{"compound": "CoSb₂S₂O₄F₁₂", "space_group": "#2", "method": "PBEsol+DMFT at 600 K, paramagnetic", "largest instantaneous local moment along one axis by DMFT [μB]": 2.93, "paramagnet's largest lasting local moment along one axis by DMFT [μB]": 2.91, "gap of the paramagnet by DMFT [eV]": 3.2}
{"compound": "Ta₂ON₂", "space_group": "#157", "method": "DFT (r2SCAN)", "energy of formation [eV per atom]": -1.76}
{"compound": "Fe₉Mn₃O₁₆", "space_group": "#8", "method": "the RPA on the spins' coupling (on r2SCAN+U's orbitals)", "lead of parallel spins by the RPA [meV per magnetic atom]": -146}
{"compound": "SrK₃F₅", "space_group": "#11", "method": "DFT (r2SCAN)", "volume [Å³ per atom]": 18.4}
{"compound": "Y₂PtGeRu₂O₁₂", "space_group": "#149", "method": "r2SCAN+rVV10", "shear modulus [GPa]": 69, "Young's modulus [GPa]": 183}
{"compound": "NiZnO₂", "space_group": "#12", "method": "r2SCAN+U", "density [g/cm³]": 6.85, "energy above competing phases [meV/atom]": 60}
{"compound": "SrZrB₂O₆", "space_group": "#176", "method": "DD-r2SCANH with spin-orbit coupling", "theoretical band gap [eV]": 8.27}
{"compound": "BiIn₅Ca₂", "space_group": "#55", "method": "DFT (r2SCAN)", "density [g/cm³]": 6.69, "energy above competing phases [meV/atom]": 50, "cohesive energy [eV/atom]": 2.73, "states at Fermi level [per eV per atom]": 0.43}